Within hybrid DFT (HSE06), the (100) surface plane of CrBr₂ [C2/m, No. 12] (Br termination above Cr, from the bulk band edges) is found to have an ionization energy of 6.77 eV.
Migration of the Ca interstitial in CdTe (doubly positive) was studied in RPA+ on r²SCAN's orbitals (remark: this method missed its lab check), where its migration barrier (in all three dimensions) equals 1.08 eV.
BaMgP [P4/nmm, No. 129] was studied in r²SCAN+rVV10, where its calculated layer band gap equals 0.00 eV.
Within DFT (r2SCAN), the Si(Zr)-Fᵢ complex in monoclinic ZrO₂ [P2₁/c, No. 14] (remark: the host may rearrange around Si_Zr–F_i(0); Si_Zr–F_i can rearrange into a lower defect) is found to have a transition level above valence band (0/-1) of 0.87 eV.